Simulation summary

| Formula | System | Method | Remark | ⁷¹Ga NMR quadrupolar coupling parameter C_Q [MHz] |
|---|---|---|---|---|
| InGaZnO4 quenched into the amorphous state at 3 K ps⁻¹ | Ga atom (bonded to 5 O; 2.14 Å from the defect) at an O vacancy (charge +2; the missing O was bonded to 3 Ga; nearest metals Ga at 1.7 Å, Ga at 2.1 Å, Ga at 2.7 Å, Ga at 2.7 Å and In at 3.3 Å) | HSE06 on r2SCAN geometries | such values missed their lab check; a learned potential made the glass; includes a lasting rearrangement of the glass | -23.4 |